Calculated properties

ThMnCuGe2 in P42/mmc, double counting: fixed, kelvin: 600
functional: PBEsol+DMFT at 600 K with a fixed double counting, paramagnetic
DMFT gap in the paramagnetic phase: 0.0 eV
largest screened local moment along one axis from paramagnetic DMFT: 3.0 μB
maximum instantaneous local moment along a single axis (DMFT): 3.26 μB

beta-MnO2 in P42/mnm, double counting: following, kelvin: 600
functional: PBEsol+DMFT at 600 K with no U on the anions, paramagnetic
DMFT gap in the paramagnetic phase: 0.9 eV
largest screened local moment along one axis from paramagnetic DMFT: 2.8 μB
maximum instantaneous local moment along a single axis (DMFT): 3.03 μB
experiment: MnO2 (β, P42/mnm): band gap 0.26 eV

iron nickel phosphide FeNiP in Pnma, double counting: fixed, kelvin: 600
functional: PBEsol+DMFT at 600 K with a fixed double counting, paramagnetic
DMFT gap in the paramagnetic phase: 0.0 eV
DMFT mass enhancement: 2.6
γ per formula unit (DMFT): 32.3 mJ/(mol K²)
largest screened local moment along one axis from paramagnetic DMFT: 1.1 μB
maximum instantaneous local moment along a single axis (DMFT): 2.00 μB

scandium manganese silicide Sc3Mn2Si3 in Cmcm, double counting: fixed, kelvin: 600
functional: PBEsol+DMFT at 600 K with a fixed double counting, paramagnetic
DMFT gap in the paramagnetic phase: 0.0 eV
largest screened local moment along one axis from paramagnetic DMFT: 2.2 μB
maximum instantaneous local moment along a single axis (DMFT): 2.80 μB